Simulation summary

r2SCAN predicts that Ba3SrAg (space group Cm) has a density of states at the Fermi level of 0.72 per eV per atom.
r2SCAN predicts that Zn$_3$AgSr$_3$ (space group C2/m) has a density of states at the Fermi level of 0.72 per eV per atom.
r2SCAN predicts that InCuTi$_2$ (space group I4/mmm) has a density of states at the Fermi level of 0.40 per eV per atom.
r2SCAN gives Ac$_2$SrK$_3$O$_6$ (space group C2/m) a density of states at the Fermi level of 0.46 per eV per atom.
r2SCAN predicts that Y2Mg3Cu2 (space group C2/m) has a density of states at the Fermi level of 0.65 per eV per atom.
r2SCAN gives NbWMo (space group I4mm) a density of states at the Fermi level of 0.37 per eV per atom.
r2SCAN gives SnIr$_5$Ca$_2$Si$_2$ (space group P4/mbm) a density of states at the Fermi level of 0.24 per eV per atom.
r2SCAN gives Au$_9$BaSb$_2$ (space group R$\bar{3}$m) a density of states at the Fermi level of 0.35 per eV per atom.
r2SCAN gives AlRu$_3$Sc$_3$Ge$_2$ (space group P$\bar{6}$2m) a density of states at the Fermi level of 0.40 per eV per atom.
r2SCAN predicts that SnPd$_9$V$_2$ (space group P4/mmm) has a density of states at the Fermi level of 0.39 per eV per atom.
r2SCAN gives GaMoTi$_6$ (space group P$\bar{6}$m2) a density of states at the Fermi level of 0.94 per eV per atom.
r²SCAN+rVV10 gives ScYC (space group P2$_1$/m) a density of states at the Fermi level of 0.43 per eV per atom.
r2SCAN predicts that Sn$_2$InRu (space group Cmcm) has a density of states at the Fermi level of 0.44 per eV per atom.
r2SCAN gives Mg5Au6Ge (space group Cmmm) a density of states at the Fermi level of 0.29 per eV per atom.
r2SCAN predicts that FeY$_2$C$_4$ (space group Ibam) has a density of states at the Fermi level of 0.025 per eV per atom.
r2SCAN predicts that Ta$_2$Ti$_4$C$_3$S$_3$ (space group C2/c) has a density of states at the Fermi level of 0.37 per eV per atom.
r2SCAN gives Sr2Ag6Ga3 (space group R-3c) a density of states at the Fermi level of 0.27 per eV per atom.
r2SCAN predicts that Al$_2$AgCu$_2$Ca (space group Cmmm) has a density of states at the Fermi level of 0.25 per eV per atom.
r2SCAN gives Ti$_2$N (dititanium nitride) (space group R$\bar{3}$m) a density of states at the Fermi level of 0.41 per eV per atom.
r2SCAN predicts that TbB$_{12}$ (terbium dodecaboride) (space group Fm$\bar{3}$m) has a density of states at the Fermi level of 0.073 per eV per atom.
r2SCAN gives Zr$_2$Si$_2$TeS (space group P4mm) a density of states at the Fermi level of 0.12 per eV per atom.
r2SCAN predicts that Ba3Rh2Zn4 (space group C2/m) has a density of states at the Fermi level of 0.47 per eV per atom.
r2SCAN gives Sn$_3$PtSc$_3$ (space group C2/m) a density of states at the Fermi level of 0.54 per eV per atom.
r2SCAN gives Zn$_3$W$_4$Y$_2$C$_3$ (space group C2/c) a density of states at the Fermi level of 0.46 per eV per atom.
r2SCAN gives Y$_2$Ge$_3$ (space group P4/mbm) a density of states at the Fermi level of 0.33 per eV per atom.
r2SCAN gives Pt$_4$FeW (space group P4/mmm) a density of states at the Fermi level of 0.58 per eV per atom.
r2SCAN gives SnIrCe (space group P$\bar{6}$2m) a density of states at the Fermi level of 0.76 per eV per atom.
r2SCAN predicts that AgCu$_7$ (space group Cmmm) has a density of states at the Fermi level of 0.28 per eV per atom.
r2SCAN predicts that GaZnPdNi (space group F$\bar{4}$3m) has a density of states at the Fermi level of 0.44 per eV per atom.
r2SCAN predicts that RuLa$_3$C$_3$ (space group Cmcm) has a density of states at the Fermi level of 0.55 per eV per atom.
r²SCAN+rVV10 gives IrBi4Br2 (space group C2/m) a density of states at the Fermi level of 0.069 per eV per atom.
r2SCAN predicts that Er5Tl3 (space group P63/mcm) has a density of states at the Fermi level of 1.00 per eV per atom.